formula  space group  system  theory  remark  result
V_Ge near the interface of SiO2 on a strain-relaxed Si0.25Ge0.75(001) substrate  -  EF at the VBM of Si0.25Ge0.75, vs. Ge, 2.1 Å into the Si0.25Ge0.75 from interface 2, site bonded to 2 Ge + 2 Si  HSE  one site in one model; not converged with the cell's size; not checked against measurements  defect formation energy E_f for q = +1 3.04 eV; defect formation energy E_f for q = 0 2.77 eV
clean Mo(110)  -  band of the antisymmetric deformation of CH3 bonded to Mo and Si (the higher in wavenumber of 2 such; 2 modes per cell) at the reacting site before the step F* + SiMe3* → SiMe3F (earlier: SiMe3F dissociates at its bond to F), slab model with a cell area of 1.1 nm²  r2SCAN+rVV10  such values missed their lab check in r2SCAN+rVV10  harmonic vibrational frequency of the band's lowest mode 1450 cm^-1; harmonic frequency ω of the band's highest-frequency mode 1458 cm^-1
cubic C (carbon)  Fd-3m, no. 227  substitutional W, charge 0, spin 1, about Td symmetry, nucleus: W with 12 C at 1.86 to 2.59 Å, part of the defect and with the most spin  DD-PBE0 on HSE06 geometries  transition-metal guests' couplings missed their lab check; much of the isotropic part may be the PAW potential's error; the PAW potential made test molecules' isotropic parts too large; the orbital term is left out, and may be large; the isotropic part lacks core polarization  isotropic component of the ¹⁸³W hyperfine interaction -87.0 MHz
amorphous In-Zn oxide (In:Zn = 1:3)  -  O atom (bonded to 1 In and 3 Zn; 3.84 Å from the defect) (the lower in coupling of 2 such) at an O vacancy (charge +2; the missing O was bonded to 4 Zn; nearest metals Zn at 2.2 Å, Zn at 2.4 Å, Zn at 2.5 Å, Zn at 2.8 Å and Zn at 3.5 Å)  r²SCAN  such values missed their lab check; a learned potential made the glass  ¹⁷O quadrupole coupling constant (C_Q) -2.48 MHz; EFG asymmetry parameter η 0.65
w-aluminum nitride  -  Ge–vacancy defect pair (Ge_Al–v_N), charge +1, spin 1/2, about Cs symmetry, nucleus: Al with 4 N at 1.88 to 1.90 Å, 6.17 Å from the atom with the most spin, mean of 2 alike  DD-PBE0 on HSE06 geometries  -  quadrupole coupling constant CQ(²⁷Al) 1.54 MHz; net spin within the atom's Voronoi cell 0.005 electrons
Pca2₁ Hf0.5Zr0.5O2 with 3.12% Sr on cation sites, compensated by vacancies on 1.56% of O sites  -  in-plane cell vectors of the polar phase's (001) plane scaled by -2% biaxial strain, own orientation of lowest energy, one special quasi-random Zr16Hf15SrO63 cell  HSE06 on r2SCAN+rVV10 geometries  not checked against measurements  calculated energy band gap (counting any defect levels) 5.24 eV
gas–solid reaction RuF5(g) + 4 AlH(CH3)2(g) → RuAl(s) + 2 Al(CH3)2F(g) + AlF3(g) + 4 CH4(g), written per RuF5 molecule  -  -  r2SCAN+rVV10//rev-vdW-DF2  this method missed its lab check, putting depositions too far uphill  ΔE_elec of reaction -17.05 eV; reaction free energy ΔG(T = 200 °C, pi = 1 bar for each gas) -17.07 eV; reaction free energy ΔG(T = 300 °C, pi = 1 bar for each gas) -17.16 eV; reaction free energy ΔG(T = 400 °C, pi = 1 bar for each gas) -17.24 eV
clean β-Ga2O3(010) slab  -  surface Ga atom (bonded to 3 O, and to O of the adsorbate; 0.1 Å below the adsorbate-free surface's top heavy atom) beside intact adsorbed acetylacetone (enol), adsorbate coverage of 0.73 per nm²  HSE06 ΔSCF on r2SCAN+rVV10 geometries  its lab check passed, but had no case like this; the surface is metastable, as it has a lower form; at best metastable, as a reacted form is lower; a bond of the surface opens  Ga 2p3/2 CLS relative to the substrate component -0.27 eV
SiH2Cl2* → SiHCl2* + H* on Si-terminated TaSi2(10-12) with 11.8 Si/nm² preadsorbed  -  periodic surface cell of 1.53 square nanometres  optB88-vdW//rev-vdW-DF2  not checked against measurements  energy change of the surface reaction, each species adsorbed on its own -1.03 eV
amorphous In-Zn oxide (In:Zn = 1:2)  -  Zn atom (bonded to 3 O; to 4 O without the defect; 1.64 Å from the defect) at an O vacancy (charge 0; the missing O was bonded to 2 In and 1 Zn; nearest metals In at 1.6 Å, Zn at 1.6 Å, In at 2.1 Å, Zn at 2.9 Å and Zn at 3.2 Å)  r²SCAN  not checked against measurements; a learned potential made the glass; with the core hole its sign may differ  initial-state ΔBE(Zn 1s) vs. the Zn mean in the defect-free film 1.06 eV; initial-state zinc 1s core-electron binding energy minus that of the same atom without the defect 0.94 eV
Pd substituting for one Ni atom at a depth of 0.7 Å in Si-terminated NiSi2(111)  -  -  r2SCAN+rVV10 on rescaled rev-vdW-DF2 geometries  the same calculation in rev-vdW-DF2 missed its lab check on pure metals  substitution energy of Pd for Ni relative to solid Pd and ferromagnetic bulk Ni 0.58 eV; segregation energy relative to the equivalent site 3.8 Å below the surface (negative if this site is favored) -0.26 eV
Zr in place of Hf at the 180° domain wall on (110) in polar orthorhombic (Pca21) HfO2  -  with the tetragonal pattern reversed and the polar layers in register, charge 0, defect at (0, 0, 0) of the non-polar parent's cell, one defect per 73 Å² of wall, wall moving with oxygen crossing the cation plane  r2SCAN on r2SCAN+rVV10 geometries  not checked against measurements; depends on the cell's width  activation energy of the single wall step that crosses the defect, taken in the easier direction 0.262 eV; migration barrier for the domain-wall step through the defect, harder direction 0.265 eV; overall migration barrier of the domain wall past the defect in the easier direction 0.287 eV; overall energy barrier for the domain wall to pass the defect, harder direction 0.287 eV; activation energy for motion of an equal area of pristine domain wall 0.283 eV
α-quartz SiO2(0001) surface with a geminal silanol density of 9.7 nm⁻²  -  ordered monolayer of the aminosilane C11H19NSi (O-H* + R-SiMe2(NMe2) → O-SiMe2R* + HNMe2, R = benzyl), 2.44 molecules per square nanometre, with 2 in the computational cell  optB88-vdW on rev-vdW-DF2 geometries  this kind of calculation missed its lab check; such changes were mostly too negative  vacuum level shift ΔE_vac on coating, excluding band bending -0.72 eV
zero-bias junction of w-ZnO(0001) with O-terminated IrO2(101) on both sides  -  8 cation planes thick, rutile IrO2 strained to fit the film, abrupt single-domain model, at the interface that the polarization points away from  r2SCAN+rVV10  not checked against measurements  d(outermost film cations–first electrode plane) 1.98 angstrom; buckling Δz of the first electrode plane 0.10 angstrom; net Bader charge on the half of the electrode adjacent to the interface 0.96 e/nm²; average atoms-in-molecules (AIM) charge q(O) of the film's outermost oxygen -1.10 e; height of the film's outermost O atom relative to its last cation plane 1.10 angstrom
(0001) face of wurtzite-structure ZnO after hydroxylation, carrying 5.6 OH bridges per nm²  -  surface Zn atom (bonded to 3 O, and to N of the adsorbate; 1.3 Å below the adsorbate-free surface's top heavy atom) beside intact adsorbed trisilylamine, adsorbate coverage of 0.92 per nm²  HSE06 ΔSCF on r2SCAN+rVV10 geometries  its lab check passed, but had no case like this; the slab has an unscreened polarization field; the slab's own field lowers the top's lines by roughly 0.2 eV against the substrate's; at best metastable, as a reacted form is lower; a bond of the surface opens  Zn 2p3/2 CLS relative to the substrate component 0.46 eV
the reaction Al(N(CH3)2)2(iPr-amd)* → Al(N(CH3)2)(iPr-amd)* + N(CH3)2* on Al/Cu-terminated η2-CuAl(001) (axes b < c < a)  -  iPr-amd: N,N'-diisopropylacetamidinate  optB88-vdW//rev-vdW-DF2  the same calculation in rev-vdW-DF2 missed its lab check  forward activation barrier from the adsorbed reactant 0.41 eV; transition-state energy relative to the gas-phase reactant -2.34 eV
Mo/Si-terminated tetragonal MoSi2(110) surface with subsurface interstitial F  -  least strongly bound atom of the F adlayer (9.3 nm⁻², 5 per cell), lowest-energy site at a depth of 2.15 to 4.3 Å, other adatoms remaining on the surface  RPBE on rescaled rev-vdW-DF2 geometries  the same calculation in rev-vdW-DF2 missed its lab check on pure metals; metastable, as a structure with a displaced host atom lies lower; reference state: metastable, as a structure with a displaced host atom lies lower  ΔE relative to on-surface F 4.78 eV
amorphous Ga-Zn-O with Ga:Zn = 5:1  -  O atom (bonded to 3 Ga; 2.43 Å from the defect) at an O vacancy holding two H (charge 0; as two H on metals; the missing O was bonded to 3 Ga; nearest metals Ga at 1.7 Å, Ga at 1.9 Å, Ga at 2.3 Å, Ga at 3.3 Å and Ga at 3.4 Å)  HSE06 on r2SCAN geometries  such values missed their lab check; a learned potential made the glass  ¹⁷O quadrupole coupling constant (C_Q) 6.51 MHz
initially clean Si(111)-(2×2) adatom–rest-atom surface after adsorption of 3.9 F atoms per nm²  -  in-plane supercell area: 1.53 nm2  RPBE//r2SCAN+rVV10  r2SCAN+rVV10 missed its lab check on level shifts  surface-modification-induced change in vacuum level relative to the electrostatic potential at the slab center 0.66 eV
amorphous In-Ga-Zn-O (In:Ga:Zn = 2:1:3)  -  In atom (neighbours O at 2.18, 2.22, 2.22, 2.25 and 2.44 Å; H at 1.79 Å; nearest metal Zn at 3.00 Å; 1.79 Å from the defect) at an O vacancy holding one H (charge -1; as H on metal; the missing O was bonded to 3 In; nearest metals In at 2.1 Å, In at 2.6 Å, In at 2.6 Å, Ga at 2.6 Å and Ga at 3.1 Å)  LAK on r2SCAN geometries  such values missed their lab check, which had only other elements; a learned potential made the glass; the structure isn't a minimum in HSE06; it may ionize in a larger cell; metals trap two of the electrons, and in HSE06 such forms are almost never as stable as charge +1  ¹¹⁵In nuclear quadrupole coupling constant (C_Q) -307 MHz; EFG asymmetry parameter η 0.53
monoclinic zirconium oxide  -  Pt substitutional on Zr, charge +2, spin 1, about C1 symmetry, nucleus: Zr with 7 O at 2.06 to 2.26 Å, 4.33 Å from the atom with the most spin  PBEsol on HSE06 geometries  hardly checked against measurements for such a metal; a lower, rearranged state exists; the isotropic part lacks core polarization  anisotropic component (A∥ − A_iso)/2 of the ⁹¹Zr hyperfine tensor -0.84 MHz
alpha-quartz germanium oxide  -  Hf–Si defect pair (Hf_Ge–Si_Ge), charge +1, spin 1/2, about C1 symmetry, nucleus: O with 1 Ge at 1.74 Å and 1 Hf at 1.91 Å, 3.1 Å from the atom with the most spin  PBEsol on HSE06 geometries  HSE06, which gave the structure, may spread the hole too far  Fermi contact hyperfine coupling a_iso of ¹⁷O -2.87 MHz; ¹⁷O anisotropic HFCC A_aniso (A∥ = A_iso + 2A_aniso) -10.0 MHz; ¹⁷O nuclear quadrupole coupling e²Qq/h -4.42 MHz; net spin within the atom's Voronoi cell 0.066 electrons
CH3CH(CH3)OH* dissociation to CH3CH(CH3)O* and H* on the Rh(111) surface with 1.9 preadsorbed EtCp ligands per nm²  -  periodic surface cell of 1.57 square nanometres  optB88-vdW//rev-vdW-DF2  the same calculation in rev-vdW-DF2 missed its lab check on clean surfaces' barriers; any barrier to entering the layer is left out  transition-state energy relative to the gas-phase reactant -0.16 eV
the reaction CH2NH2* → CHNH2* + H* on Ni/Si-terminated NiSi(010) (axes b < a < c)  -  -  harmonic transition-state theory on r2SCAN+rVV10//rev-vdW-DF2  the same calculation in rev-vdW-DF2 missed its lab check on barriers  log10 of the forward rate constant in s⁻¹ at 200 °C -1.0; log10 of the forward rate constant in s⁻¹ at 300 °C 1.6; log10 of the forward rate constant in s⁻¹ at 400 °C 3.5; base-10 logarithm of the per-site reverse rate constant in s⁻¹ at 300 °C and unit coverages 2.8
step Al(C2H5)2Cl* → Al(C2H5)Cl* + C2H5* on the θ phase of CuAl2, (101) facet, Al/Cu-terminated  -  -  harmonic transition-state theory on RPBE//rev-vdW-DF2  the saddle is mainly another motion than the bond's breaking  log10 of the forward rate constant in s⁻¹ at 200 °C 6.9; log10 of the forward rate constant in s⁻¹ at 300 °C 7.8; log10 of the forward rate constant in s⁻¹ at 400 °C 8.5; base-10 logarithm of the per-site reverse rate constant in s⁻¹ at 300 °C and unit coverages 6.9; log10 of the reactive sticking coefficient at 300 °C -6.3
gas-phase ligand exchange Cu(hfac)(cod) + AlH3 → CuH(cod) + AlH2(hfac)  -  cod: 1,5-cyclooctadiene, hfac: hexafluoroacetylacetonate  PW6B95-D3(BJ)//ωB97X-D3(BJ)  not checked against measurements  ΔrH(298 K) -61.2 kJ/mol
IrAl  Pm-3m  Os on Al's site  optB86b-vdW on r2SCAN geometries  not checked against measurements  heat of solution of osmium (references: bulk Os and bulk Al) 4.66 eV
SiF3-NHSiH3 + H2O reaction in aqueous solution (Si–N cleavage, silicon nitride cluster model)  -  neat H₂O, associative path, 4 added explicit H₂O  LC-ωPBE-D3(BJ)/SMD//B3LYP-D4  this method missed its lab check  relative Gibbs energy of the pre-reactive complex (25 °C, separated reactants as zero) 25.3 kJ/mol; G_rel of the 1st intermediate (adduct, T = 25 °C, referenced to separated reactants) 7.4 kJ/mol; G_rel of intermediate 2 (adduct, 25 °C, reference: reactants at infinite separation) 6.2 kJ/mol; ΔG(separated reactants → H-transfer TS3) at 25 °C 6.3 kJ/mol; relative Gibbs energy of intermediate 3 (adduct, 25 °C, separated reactants = 0) -11.7 kJ/mol; G(product complex) − G(separated reactants) at 25 °C -43.4 kJ/mol
ordered Hf0.5Zr0.5O2  Pc, no. 7  Ga–W defect pair (Ga_Hf–W_Hf), polar orthorhombic phase, Hf and Zr in alternate (001) planes, charge 0, spin 1/2, about C1 symmetry, nucleus: O with 1 W at 1.94 Å, 1 Hf at 2.22 Å and 1 Zr at 2.22 Å, 1.94 Å from the atom with the most spin  r2SCAN on HSE06 geometries  -  ¹⁷O nuclear quadrupole coupling e²Qq/h 3.61 MHz; net spin within the atom's Voronoi cell 0.062 electrons
SrZrO3 in the perovskite structure with 1 vacant Zr site and 2 vacant O sites for every 8 formula units  -  lowest-energy configuration found, zero stress, space group P1, pseudocubic axes with a ≤ b ≤ c  DFT-LDA  not checked against measurements; the perovskite cell is partly reconstructed  a 3.964 angstrom; lattice parameter b 4.133 angstrom; lattice parameter c 4.192 angstrom; V per formula unit 68.66 Å³; average bond angle at anions shared by neighboring octahedra 152.4 °; maximum deviation of the cell angles from 90° 0.7 °
subsurface interstitial N under the Cu(111) surface  -  the most weakly bound atom of an adsorbed layer of 5.9 N atoms/nm² (3 per cell), with the others left on the surface, most stable site up to 2.15 Å deep  rev-vdW-DF2  this atom moved to a lower site on the surface, so it may no longer be the most weakly bound; metastable, as a structure with a displaced host atom lies lower  maximum host-atom displacement induced by all N atoms in the cell 0.96 angstrom; host deformation energy E_def (per cell, all N atoms combined) 1.33 eV
hydroxylated monoclinic HfO2(-111) with 2.3 singly coordinated (terminal) OH, 2.3 bridging OH and 2.3 H2O per nm²  -  reaction O-H* + AlMe3 → O-AlMe2* + CH4 (first ligand exchange), 1.31 nm² simulation cell  r2SCAN+rVV10  -  change in the transition-state energy on including ZPE, versus separated reactants -0.03 eV; zero-point vibrational energy (ZPVE) correction to the reaction energy between separated reactants and separated products 0.03 eV